First-principles data

We ran DFT (r2SCAN) on SNAS (Sr3Al3NbSi2O14) and found that its LTC in the direction of easiest heat flow at 300 K from the phonon Boltzmann equation at the r2SCAN level is 3.69 W m⁻¹ K⁻¹. When rhombohedral YSc(BO3)2 [No. 148] is calculated with r2SCAN with independent particles and HSE06's gap, at 589 nm, the Δn at 589 nm (for hν < direct Eg) is 0.057 and the refractive index n at 589 nm (below the direct band gap) is 1.79. When LiCaBi [Pnma] is calculated with optB86b-vdW, the mean atomic volume is 26 Å^3/atom. We ran DFT (r2SCAN) on Mo12NiSi3 [Fm-3] and found that its elastic shear modulus is 139 GPa and its Young's modulus is 354 GPa. When orthorhombic BaRhIn2 [No. 63] is calculated with Meep, on r2SCAN, the dense-line contrast of the mask is 94.4 % and the mask's best-focus shift between two pitches is 10.6 nm. We ran G₀W₀@r2SCAN (with r2SCAN's spin-orbit coupling added) on α-strontium metasilicate and found that its minimum vertical band gap from one-shot GW with spin-orbit coupling is 7.89 eV and its computed energy difference between the lowest direct and fundamental quasiparticle gaps (G₀W₀ including spin–orbit coupling) is 0.06 eV. We ran DFT (r2SCAN) on C14 Laves phase ScTc2 [P63/mmc] and found that its ΔEf is -0.3 eV atom⁻¹. When the hexagonal BaTaS3 (10-10) surface [No. 194] is calculated with DFT (r2SCAN), the specific surface energy is 0.3 J/m². We ran Boltzmann equation in the hybrid HSE06 on GeV2O6 [P-1] (temperature: 300) and found that its HSE06 mean relative line width of the phonon modes at 300 K from the Peierls-Boltzmann equation is 2.00 % and its relative weight of the Wigner coherence term in κ_lat at 300 K (BTE with the HSE06 hybrid functional) is 4.00 %. When InSe3 [P1] is calculated with HSE06+D3, the mean atomic volume is 27 Å^3/atom. When monoclinic AgCd2InS4 [No. 8] is calculated with AMSET without the carriers' screening of phonons (r2SCAN's bands fitted to HSE06's, with spin-orbit coupling), the relative contribution of polar optical phonons to hole scattering in the pure crystal at 600 K is 89 %, the AMSET p-type PF_best/PF_worst at 600 K and the optimal doping for the best axis is 20.5, the AMSET best-axis power factor S²σ at optimal hole doping at 600 K is 15.3 μW/(cm K²), the AMSET-predicted p-type electrical conductivity at a carrier density of 10¹⁹ cm⁻³ and T = 600 K is 7 S/cm and the hole mobility at p = 10¹⁹ cm⁻³ and 600 K (AMSET) is 4 cm²/(V s). We ran DFT (r2SCAN) on the monoclinic BaRhSn (1 0 0) surface [No. 14] and found that its specific surface energy is 0.5 J/m².